Computed values

With PBEsol, we obtain for CaZrIr [P4/nmm] a wavenumber of the lowest-lying optical phonon at the Brillouin zone centre (negative if imaginary) of 80.30 cm⁻¹. Calculations on Sr6Se3TeS2 [C2/m, no. 12] with r2SCAN yield a wavenumber of the lowest-lying optical phonon at the Brillouin zone centre (negative if imaginary) of 61.17 cm⁻¹. With r2SCAN+rVV10, we obtain for SnZr3STe7 [P3m1] (-3.6% biaxial strain in the (0001) plane) a (0001) out-of-plane strain of 2.303 %. With r2SCAN, we obtain for Sr3CdIn6O12Te [R3m, no. 160] a D_calc of 4.484 g/cc, a nearest-neighbor distance averaged over all atoms of 2.126 Å, a length of lattice vector a of 14.39 Å, a c-axis lattice parameter of 8.572 Å, an average nearest-neighbor distance around Sr (CN = 3) of 2.386 Å and an average nearest-neighbor distance around Cd (CN = 3) of 2.242 Å. With SevenNet-l3i5 (machine-learned potential), we obtain for BaNiAs2 [Cmcm, no. 63] (remark: without LO-TO splitting) a highest-frequency Γ mode without LO–TO splitting of 200 cm⁻¹. Calculations on ordered Mg4.5Cd0.5In [P-3m1, no. 164] with PBEsol yield a calculated bandgap energy of 0.0 eV. Calculations on Ti3NbCu2 [P4/mmm, no. 123] with PET-OMat-S (machine-learned potential) yield a cell volume per atom of 16 Å^3/atom. With PBEsol, we obtain for TiSi2Se6 [P-31m, no. 162] a calculated bandgap energy of 0.0 eV. With r2SCAN, we obtain for TaNbSi3C5 [P3m1, no. 156] (at 6 gigapascals) a phonon-limited in-plane resistivity ρab at 300 K of 125.1 uOhm cm, a ρc (phonon-limited, 300 K) of 618.1 uOhm cm, an electron-phonon interaction constant lambda of 1.438 and an electron mean free path at 300 K of 1.779 nm. With HSE06, we obtain for Ca2Au2AsSb [P3m1, no. 156] an elastic constant C33 of 56.41 GPa, an elastic constant C44 of 23.73 GPa, a VRH Poisson's ratio of 0.271, a polycrystalline P-wave velocity of 3.505 km s⁻¹, a vt (polycrystal) of 1.966 km s⁻¹ and an elastic-constant Debye temperature TD of 225.8 K. Calculations on Cd2Si2AsSb3 [C2] with HSE06 yield a heat of formation of 0.0 eV atom⁻¹. Calculations on ZnSc2O [R3m, no. 160] with PBEsol yield an elastic constant C13 of 58.79 GPa, an elastic constant C33 of 190.8 GPa, an elastic constant C44 of 27.41 GPa, a VRH Poisson's ratio of 0.380, a polycrystalline P-wave velocity of 5.424 km s⁻¹ and a vt (polycrystal) of 2.389 km s⁻¹.